First-principles data

Formula & Symmetry & System & Method & Remark & Result \\
\hline
Be2 Re1 & #194 & - & hybrid DFT (HSE06) & not checked against measurements & product ρλ of resistivity and mean free path (constant mean free path, along a) 10.9 ×10⁻¹⁶ Ω m²; product ρλ of resistivity and mean free path (constant mean free path, along c) 7.51 ×10⁻¹⁶ Ω m²; product ρλ of resistivity and mean free path (constant mean free path, averaged over directions) 9.48 ×10⁻¹⁶ Ω m² \\
(111) fcc Rh / (010) C2/m CuAl heterojunction & - & lower crystal first, 11:1 ratio of surface cells, max. strain 2.4%, 5° between close-packed directions of adjacent crystals & DFT (r2SCAN) & an idealized interface; a lower structure may exist & net Bader charge per area of the lower Rh -10.1 e/nm²; net Bader charge per area of the upper CuAl 10.1 e/nm² \\
otherwise H-covered Si(110) & - & band of the Si-H stretch of SiH bonded to three Si (2 modes per cell) at the reacting site before the step SiH3* → SiH* + H2(g) (at two bonded surface atoms (Si-SiH3 and Si-H)), 1.3 nm² cell & r2SCAN+rVV10 & - & harmonic wavenumber (intensity-weighted mean) 2150 cm-1; anharmonic wavenumber (Morse estimate) 2070 cm-1; harmonic wavenumber with D in place of H 1546 cm-1 \\
the aqueous half-reaction [Ce(OH)(H2O)7]³⁺ + e⁻ ⇌ [Ce(OH)(H2O)7]²⁺ & - & - & ωB97M-V/C-PCM//B3LYP-D4 with no outer waters and a literature proton hydration energy & the same calculation in ωB97M-V/SMD missed its lab check & standard reduction potential vs SHE 2.32 V \\
alpha-Al2O3 & #167 & Si substituting for O (Si_O) & DFT (r2SCAN) & - & unpaired electrons (charge +6) 0.0; unpaired electrons (charge +4) 0.0; unpaired electrons (charge +3) 1; unpaired electrons (charge +1) 1; unpaired electrons (charge 0) 0.0; unpaired electrons (charge -1) 1 \\
gas-phase dissociative ionization e⁻ + HfCpH2 → HfCpH⁺ + H + 2 e⁻ & - & - & CCSD(T)//ωB97X-D3(BJ) & not checked against measurements & thermochemical threshold energy at 0 K 9.37 eV \\
polar orthorhombic (Pca21) Hf0.5Zr0.5O2 with uncompensated vacancies on 3.12% of the O sites & - & (001) film at +2% biaxial strain, one quasi-random Hf16Zr16O62 cell & DFT (r2SCAN) & not checked against measurements & mean static permittivity (at fixed strain) 26.0; static permittivity normal to the film (at fixed strain) 26.5; mean optical permittivity 5.27; static permittivity along the long axis a (at fixed strain) 22.2; static permittivity along b (at fixed strain) 29.4; static permittivity along the polar axis c (at fixed strain) 26.5 \\
Mo atom dissolved interstitially in amorphous Ga2O3 & - & q = +4, midgap Fermi level, mean over the most stable site in each supercell & HSE06 on r2SCAN geometries & not checked against measurements; a learned potential made the glass & solution energy (against a free Mo atom) -8.27 eV \\
reaction Rh(EtCp)(cod)* + O* → Rh(cyclo[CCH2CH2CHCHCH2CH2CH])(EtCp)* + OH* on Rh(211) & - & cod: 1,5-cyclooctadiene & optB88-vdW//rev-vdW-DF2 & this method puts whole depositions too far uphill & reaction energy (each species adsorbed separately) -0.54 eV \\
β-Si3N4 & - & As substituting for N (As_N), 3-fold Si-coordinated N site, mean distance 1.74 Å, total magnetic moment 1 μB for q = -3 and 0 μB for q = -4 & DFT (r2SCAN) & it has rearranged away from the named sites; one charge is never the lowest (negative U); an unsure charge correction; such values missed their lab check & relaxation energy (charge -3, from the geometry of charge -4) 0.89 eV; Huang Rhys factor (charge -3, from the geometry of charge -4) 34; effective phonon energy (charge -3, along the -3/-4 configuration coordinate) 21 meV; relaxation energy (charge -4, from the geometry of charge -3) 0.95 eV; Huang Rhys factor (charge -4, from the geometry of charge -3) 31; effective phonon energy (charge -4, along the -3/-4 configuration coordinate) 25 meV \\
model native oxide of W: a-WO3, 4.1 OH nm⁻² & - & reaction O-H* + Hf(NO3)4 → O-Hf(NO3)3* + HNO3, 1.46 nm² supercell & r2SCAN+rVV10 & not checked against measurements; one patch of a glass that a learned potential made; the path is probably at a poor site & reaction energy (from the separated reactants to the adsorbed products) -1.25 eV; reaction energy (from the separated reactants to the separated products) -0.96 eV; desorption energy of the gaseous product 0.28 eV \\
HfO2 (polar orthorhombic Pca2₁) doped with Cr on 18.8% of the cation sublattice and charge-balanced by vacancies on 4.69% of O sites & - & cell and ions relaxed to zero stress, single Hf26Cr6O61 SQS cell, single-domain state, 1 along the long axis, 3 along P measured from the fluorite phase & hybrid DFT (HSE06) & not checked against measurements & piezoelectric constant d33,f of a clamped film (along c) -7.71 pm/V \\
cleavage of nitrogen from surface-bound CH2N, with CH2 and N both staying adsorbed, on Al3Ti(110) terminated by aluminum & - & - & harmonic transition-state theory on RPBE//rev-vdW-DF2 & - & log10 of the forward rate constant in s⁻¹ (200 °C) 1.3; log10 of the forward rate constant in s⁻¹ (300 °C) 3.4; log10 of the forward rate constant in s⁻¹ (400 °C) 4.9; log10 of the backward rate constant in s⁻¹ (300 °C, per site at unit coverages) 1.1 \\
amorphous InGaZnO4 of low density (5.24 g/cm³) & - & O atom (neighbours Ga at 1.87 Å (which has 4 O), Zn at 2.08 Å (4 O), Zn at 2.13 Å (4 O), In at 2.19 Å (6 O)), defect-free, quenched sample 2, 1 eV broadening, energy scale calibrated to ZnO's measured peak & r2SCAN with a full core hole & such values missed their lab check; a learned potential made the glass & onset of the O K-edge absorption (where the cross-section reaches 0.25 Mb) 532.30 eV; centroid of the O K-edge absorption (over 528 to 548 eV) 538.33 eV; peak energy of the O K-edge absorption (1st of 3 peaks) 534.3 eV; peak energy of the O K-edge absorption (2nd of 3 peaks) 536.6 eV; peak energy of the O K-edge absorption (3rd of 3 peaks) 538.7 eV \\
cleavage of chlorine from surface-bound SiCl2F2, with SiClF2 and Cl both staying adsorbed, on Mo3Si(110) terminated by silicon & - & - & harmonic transition-state theory on RPBE//rev-vdW-DF2 & DFT didn't follow the whole path; the reactant is unbound in this method, so this means little & log10 of the forward rate constant in s⁻¹ (200 °C) 5.1; log10 of the forward rate constant in s⁻¹ (300 °C) 6.3; log10 of the forward rate constant in s⁻¹ (400 °C) 7.1 \\
loss of N(CH3)3 from surface-bound AlH2(N(CH3)3), giving AlH2* + N(CH3)3*, on Al/Ir-terminated IrAl(110) & - & - & harmonic transition-state theory on optB88-vdW//rev-vdW-DF2 & the same calculation in rev-vdW-DF2 missed its lab check on barriers; a bond is so stretched that an adsorbate may be little more than its pieces; only an estimate, as no saddle converged & log10 of the forward rate constant in s⁻¹ (200 °C) 5.4; log10 of the forward rate constant in s⁻¹ (300 °C) 6.9; log10 of the forward rate constant in s⁻¹ (400 °C) 8.0; log10 of the backward rate constant in s⁻¹ (300 °C, per site at unit coverages) 7.8 \\